Simulation summary

At the DFT-HSE06 level, CaZnSi₇P₂ (R3m, #160) shows a volume per atom of 20 Å3/atom.

According to DFT-HSE06, CaSn(CO₃)₂ (P1, #1) has a magnetization M of 0.0 μB per atom.

According to DFT-r2SCAN, pseudobrookite-type trititanium pentoxide has a rigidity modulus of 68 GPa and a Young's modulus of 183 GPa.

According to r2SCAN+DMFT at 600 K, Sr3HfV2O9 (P-3m1) (double counting: following, bands: r2scan, kelvin: 600) has a relative change in resistivity for a tenfold reduction in the assumed scattering rate of 54 %.

According to DFT-r2SCAN, Tl₂Sb₂O(PO₄)₂ (P-1, #2) has a formation energy from the elements of -1.8 eV atom⁻¹.

At the DFT-r2SCAN level, Cd3InGa2As3S3 (Pmm2) shows a K0 of 62 GPa.

According to HSE06, with r2SCAN's spin-orbit correction, Sr₂Ca₄SnGeS₈ (Cm, #8) (wavelength: 580, thickness: 500, diameter: 5, bias: 0, gap: HSE06, bands: semilocal) has a computed photodiode Eg of 1.46 eV.

At the r2SCAN+rVV10 level, AgCd4P11 (F-43m) shows a formation energy from the elements of 0.0 eV atom⁻¹.

At the r2SCANh level, Tl4CdTe3 (I4/mcm) shows a formation energy from the elements of -0.4 eV atom⁻¹.

At the isotropic Eliashberg theory in r2SCAN level, the scandium beryllium boride ScBe₂B (Cmcm, #63) (spin-orbit: if heavy) shows an isotropic Eliashberg Tc (r2SCAN, SOC-corrected where applicable) of 1.9 K.

According to DFT-r2SCAN, the Pd-Zn compound PdZn₃ (I4/mmm, #139) (spin-orbit: if heavy) has a phonon-limited resistivity along the most conductive direction at 300 K of 7.55 uOhm cm, a resistivity anisotropy ρ_max/ρ_min of 1.67, a phonon-limited resistivity at 77 K from the Ziman formula (r2SCAN, including any spin-orbit correction) of 1.75 uOhm cm, a phonon-limited TCR at 300 K (r2SCAN, including any SOC correction) of 0.347 % per K, a Drude momentum relaxation time of electrons at 300 K in r2SCAN, with any spin-orbit coupling correction included of 10.8 fs and a plasma frequency (r2SCAN, with any SOC correction) of 7.19 eV.

According to a learned potential, on a structure that the potential relaxed and DFT didn't, GeTe3 (P4/mmm) has an equilibrium volume V0 from ML force field relaxation only (no DFT relaxation) of 28.91 Å3/atom, a MLFF formation energy E_form of the MLFF-optimised structure without DFT re-optimisation of 0.061 eV atom⁻¹ and a MLIP energy above competing phases (MLIP-relaxed structure, no DFT relaxation) of 100 meV atom⁻¹.

At the DFT-r2SCAN level, D03 Fe₃Be (Fm-3m, #225) shows a maximum on-site magnetic moment of 2.81 Bohr magnetons, a μ_0M_s of 2.04 T, an absolute value of the spin polarization at EF of 49 % and an energetic preference for ferromagnetism over the lowest-lying alternative ordering of 119.3 meV per magnetic atom.

At the r2SCAN, of the electrons alone, at long wavelengths level, 3C-aluminum nitride shows a double refraction of 0.000 and a refr. index of 2.062. Experiment gives AlN (wurtzite, P63mc) a refractive index of 2.15 (300 K, infrared).

At the DFT-HSE06 level, SrMnBiH (P4/nmm) shows a formation energy from the elements of -0.6 eV atom⁻¹.

According to Boltzmann equation in the hybrid HSE06, the lithium copper antimonide Li₂CuSb (P6₃/mmc, #194) has a HSE06 BTE fraction of phonon thermal conductivity arising from intermode tunneling at 300 K of 2.80 % and an average frequency-normalised phonon broadening at 300 K at the HSE06 level of 3.9 %.